DFT results

Within r2SCAN+rVV10 with HSE06 band edges, the Ni<sub>Cu</sub> defect in Cu<sub>2</sub>InAlTe<sub>4</sub> (I-42m, No. 121) (remark: further charges may be stable) is found to have a transition level above valence band (+1/0) of 0.41 eV, a transition level below conduction band (+1/0) of 0.78 eV, a transition level above valence band (0/-1) of 1.10 eV and a transition level below conduction band (0/-1) of 0.09 eV.
YRhGe(100) surface (Pnma, No. 62) (top layer 2 Y, then Rh) was studied in r2SCAN, where its work function equals 3.1 eV.
CoPSe (Pbca, No. 61) was studied in r2SCAN with HSE06 band edges, where its p type limit above valence band equals 0.12 eV and its n type limit below conduction band equals 0.01 eV.
The P<sub>S</sub> defect in TiS<sub>3</sub> (P2<sub>1</sub>/m, No. 11) (site 2e at 0.03 0.25 0.82) was studied in r2SCAN+rVV10 with HSE06 band edges, where its emission width at 300 K (electron capture at charge 0) equals 0.28 eV.
The (010) surface of VO(S<sub>2</sub>O<sub>7</sub>)(SO<sub>4</sub>) (P-1, No. 2) (top layer O, then 4 O) was studied in r2SCAN+rVV10, where its surface energy equals 0.2 J/m2.
NaCSO<sub>3</sub>Cl<sub>3</sub>·H<sub>2</sub>O (P2<sub>1</sub>/c, No. 14) was studied in HSE06, where its calculated layer band gap equals 6.47 eV.
La and Ni on each other's sites in La2NiO3F2 (Cccm) (charge: 0) was studied in r2SCAN+U (remark: ends as another defect, in which an exchanged atom lies far from the site that it was given), where its energy to exchange two nearby atoms equals 3.05 eV.
The C<sub>S</sub> defect in Al<sub>2</sub>CS (I-42d, No. 122) was studied in r2SCAN with HSE06 band edges (remark: further charges may be stable), where its zero phonon line (hole capture at charge -2) equals 1.61 eV, its relaxation energy (hole capture at charge -2) equals 0.42 eV, its mean phonon energy (hole capture at charge -2) equals 47 meV, its lower bound on the Huang Rhys factor (hole capture at charge -2) equals 8.9, its classical barrier to nonradiative capture (hole capture at charge -2) equals 0.83 eV and its emission peak if radiative (hole capture at charge -2) equals 1.19 eV.